DFT results

- diamond cubic Si in Fd-3m, Pt on Si's site: hybrid DFT (HSE06) (remark: another spin is within 0.1 eV) total magnetization for charge state q = 0 0 μ_B, total magnetization for charge state q = -1 3 μ_B
- LaCuOS in P4/nmm, F on S's site, in the growth that favours it most: r2SCAN with HSE06 band edges formation energy (E_F = E_g/2) 2.47 eV
- rhombohedral AlZnPSe in R3m, #160, Al vacancy (VAl): r2SCAN with HSE06 band edges (remark: further charges may be stable) ZPL position for electron capture by a center of charge +2 1.96 eV, structural relaxation energy after a defect of charge +2 captures an electron 0.48 eV, avg. phonon energy (e⁻ capture at q = +2) 26 meV, classical energy barrier to non-radiative electron capture by the defect in charge state +2 1.15 eV, luminescence band maximum for radiative capture of an electron by the defect with charge +2 1.49 eV, spectral width of the emission at T = 300 K (e⁻ capture, initial q = +2) 0.39 eV
- Co9Si4B2 in I-42m, (110) surface, ending in CoSi2 over 2 Co: DFT (r2SCAN) E_vac − E_F 4.85 eV
- rhombohedral ZnRhBa2 in R3m, #160: r2SCAN+rVV10 energy of exfoliation 34.6 meV/Å^2, exfoliation energy 147 meV atom⁻¹, density of states D(E_F) of the free-standing layer 0.96 per eV per atom, single-layer work function Φ 2.82 eV, single-layer thickness (outermost atoms, center to center) 4.11 Å
- triclinic Pr3Rb3P4S16 in P-1, #2, Rb vacancy (VRb), site 2i at 0.11 0.19 0.25, in the growth that favours it most: r2SCAN+rVV10 with HSE06 band edges (remark: further charges may be stable) formation energy (E_F = E_g/2) 0.03 eV
- orthorhombic ZnSr2P2 in Cmc2_1, #36, La incorporated on the Sr sublattice (LaSr), site 4a at 0 0.03 0: DD-RSH-CAM ε(+/0) − E_v 1.65 eV, donor ionization energy (+/0) 0.02 eV
- rhombohedral IrMg3O6 in R-3, #148, (11-20) facet, top layer half a plane of Mg, then O: DFT (r2SCAN) outward displacement of the outermost Mg atoms relative to the slab centre -0.83 Å
- orthorhombic Hg2GeO4 in Fddd, #70, Cl incorporated on the O sublattice (ClO): r2SCAN+rVV10 with HSE06 band edges donor ionization energy (+/0) 0.04 eV
- zinc-blende GaAs in F-43m, Be on Ga's site next to Mg on Ga's site: DFT (r2SCAN) lowest energy found relative to the nearest-neighbour configuration for defects 5.67 Å apart in charge state -2 -0.07 eV
- Sb0.533Al3.467C3 in R-3m, #166, chemically disordered alloy: DFT (r2SCAN) (remark: The cell didn't keep the structure that is given, since its atoms moved up to 1.2 Å from their sites, so its values are those of a distorted form) avg. interatomic distance for bonded Al–C pairs 2.09 Å, avg. interatomic distance for bonded Sb–C pairs 2.43 Å
- orthorhombic Nb8BaO14 in Pbam, #55, (110) facet, top layer half a plane of Ba2O2, then Nb, from the bulk band edges: DFT (r2SCAN) ionization potential 3.64 eV
- monoclinic TaSrF7 in P2_1/m, #11, (010) facet, top layer F, then F and SrTaF3: DFT (r2SCAN) outward displacement of the outermost F atoms relative to the slab centre 0.14 Å
- V2Te2O9 in P21/c, Sb on Te's site, site 4e at 0.46 0.22 0.56: r2SCAN with HSE06 band edges ε(+/-) − E_v 1.18 eV, E_c − ε(+/-) 2.05 eV
- orthorhombic GaPtAgO4 in Imma, #74, (001) facet, top layer half a plane of Ga, then 2 O: DFT (r2SCAN) outward displacement of the outermost Ga atoms relative to the slab centre -0.16 Å
- m-ZrO2, Si incorporated on the Zr sublattice next to Nb incorporated on the Zr sublattice (SiZr–NbZr): DFT (r2SCAN) ε(2+/+) − E_v -0.01 eV, ε(+/0) − E_v 3.47 eV, acceptor ionization energy (0/-) 3.74 eV
- Tb3Cu3Sb4 in I-43d, Mg on Tb's site, in the growth that favours it most: r2SCAN with HSE06 band edges formation energy (E_F = E_g/2) 0.67 eV
- ZrMnGe in Pnma, (001) surface, ending in half a plane of Mn over Ge: DFT (r2SCAN) E_vac − E_F 4.02 eV
- MgP2O6 in C2/c, S on O's site, site 8f at 0.08 0.11 0.15, in the growth that favours it most: r2SCAN with HSE06 band edges (remark: further charges may be stable) E_form at the VBM (q = +1) -0.18 eV, E_form at the VBM (q = 0) 0.75 eV
- Rb2NaAl6F21 in C2, Al on Na's site: r2SCAN with HSE06 band edges (remark: further charges may be stable; By its imaginary polar vibration the perfect crystal would distort at 0 K, and these numbers are for the undistorted form) ε(2+/0) − E_v 7.59 eV, E_c − ε(2+/0) 1.97 eV
- monoclinic CdMg5S6 in C2/m, #12, (131) facet, top layer CdMg5S6, then CdMg5S6, from the bulk band edges: DFT (r2SCAN) ionization potential 5.36 eV
- Gd1.5Ho0.5Ti2O7 in Fd-3m, random alloy: DFT (r2SCAN) (remark: The cell didn't keep the structure that is given, since the atoms of one kind of site moved 0.09 Å together, so its values are those of a distorted form) formation energy from the elements -3.61 eV atom⁻¹
- Cu4SiP8 in I41/a, S on P's site, site 16f at 0.09 0.14 0.37: r2SCAN with HSE06 band edges unpaired-electron count n_unp at a net charge of +1 0.00, unpaired-electron count n_unp at a net charge of 0 1, unpaired-electron count n_unp at a net charge of -1 0.00
- UCoGa5 in P4/mmm, (112) surface, ending in 2 Ga over UCoGa: DFT (r2SCAN) outward displacement of the outermost Ga atoms relative to the slab centre 0.02 Å
- tetragonal NdSeF in P4/nmm, #129, (101) facet, top layer Se, then F, from the bulk band edges: DFT (r2SCAN) (remark: 4f levels left out) ionization potential 5.89 eV
- RuSeS in P213, (111) surface, ending in 3 Se over S, from the bulk band edges: hybrid DFT (HSE06) CBM depth below vacuum 5.46 eV
- rhombohedral MgB in R-3m, #166, (10-11) facet, top layer Mg, then Mg and, on the other side, top layer B, then B: DFT (r2SCAN) γ_avg 1.52 J m⁻², mean tensile surface stress averaged over in-plane directions 0.8 N/m
- epsilon-Bi2O3: DFT (r2SCAN) calculated lowest direct energy gap with spin–orbit effects 2.61 eV [measured: Bi2O3 (β, tetragonal, P-421c): band gap = 2.58 eV]
- monoclinic MgSrB2O5 in P2_1/c, #14: r2SCAN with HSE06 band edges (remark: only lower bounds) p-type pinning level above the valence band edge 0.83 eV, depth of the n-type pinning level below E_C 1.14 eV
- wolframite-type NbInO4, O vacancy (VO), site 4g at 0.24 0.12 0.6: r2SCAN with HSE06 band edges (remark: further charges may be stable) photoluminescence linewidth at 300 K for recombination of a valence-band hole with the defect in charge state 0 0.63 eV
- monoclinic WO3 in P2_1/c, #14, neutral W vacancy (VW), W-rich: DFT (r2SCAN) formation energy 13.64 eV
- orthorhombic CaGe2O5, (010) facet, top layer half a plane of Ge2O2, then O: DFT (r2SCAN) height of occupied surface states above the valence-band maximum (VBM) 0.90 eV, tensile surface stress τ averaged over in-plane directions 0.1 N/m